Simulation summary

Q: What does HSE06 ΔSCF on r2SCAN+rVV10 geometries give for a C atom (bonded to H, N and C) of intact adsorbed pyrrole on dried a-SiO2 slab with a free OH coverage of 1.4 nm⁻² and strained Si exposed at the surface (surface coverage 0.69 nm⁻²) (remark: not checked against measurements; one small patch, and a learned potential made the glass; the surface is metastable, as it has a lower form; less sure, as electrons probably drifted into a level that the hole pulls down)?
A: The core-level C 1s binding-energy shift (relative to C bonded to H, N and C in gaseous pyrrole) is 2.06 eV.